Simulation summary

When N on O's site in Ba4RhSbO8 in Cmmm (site 8o at 0.25 0 0.26) is calculated with r2SCAN with HSE06 band edges, the number of singly occupied orbitals in the +1 charge state is 2, the number of singly occupied orbitals in the 0 charge state is 1 and the number of singly occupied orbitals in the -1 charge state is 0.00.
We ran r2SCAN with HSE06 band edges on Zn vacancy in Zn2As2O7 in C2/c (site 8f at 0.18 0.31 0.71) and found that its number of singly occupied orbitals in the +2 charge state is 0.00, its number of singly occupied orbitals in the +1 charge state is 1, its number of singly occupied orbitals in the 0 charge state is 0.00, its number of singly occupied orbitals in the -1 charge state is 1 and its number of singly occupied orbitals in the -2 charge state is 0.00.
When F at the O position (FO) in monoclinic SrSeO3 in P21/m (site 2e at 0.83 0.25 0.89) is calculated with r2SCAN with HSE06 band edges, the number of singly occupied orbitals in the +1 charge state is 0.00, the number of singly occupied orbitals in the 0 charge state is 1 and the number of singly occupied orbitals in the -1 charge state is 0.00.
When Sn on the S site (SnS) in olivine-type Mg2SnS4 (site 8d at 0.17 0.5 0.24) is calculated with r2SCAN with HSE06 band edges, the number of singly occupied orbitals in the +3 charge state is 1, the number of singly occupied orbitals in the +2 charge state is 0.00, the number of singly occupied orbitals in the +1 charge state is 1 and the number of singly occupied orbitals in the 0 charge state is 0.00.
When a native Al interstitial (Al_i) in orthorhombic ordered In0.2Al0.8Sb in Imm2 is calculated with r2SCAN+rVV10 with HSE06 band edges, the number of singly occupied orbitals in the +2 charge state is 1, the number of singly occupied orbitals in the +1 charge state is 0.00 and the number of singly occupied orbitals in the 0 charge state is 1.
When a native Bi interstitial (Bi_i) in tetragonal YBi(PO4)2 in I-4m2 is calculated with r2SCAN with HSE06 band edges (remark: further charges may be stable), the number of singly occupied orbitals in the -3 charge state is 0.00.
When a Ba vacancy (VBa) in orthorhombic Ba2OSe in Pmn21 (site 2a at 0 0.07 0) is calculated with r2SCAN+rVV10 with HSE06 band edges, the number of singly occupied orbitals in the +2 charge state is 0.00, the number of singly occupied orbitals in the 0 charge state is 0.00, the number of singly occupied orbitals in the -1 charge state is 1 and the number of singly occupied orbitals in the -2 charge state is 0.00.
We ran r2SCAN with HSE06 band edges on Co on Al's site in Ca3AlP3 in Pnma and found that its number of singly occupied orbitals in the 0 charge state is 4, its number of singly occupied orbitals in the -1 charge state is 3 and its number of singly occupied orbitals in the -2 charge state is 2.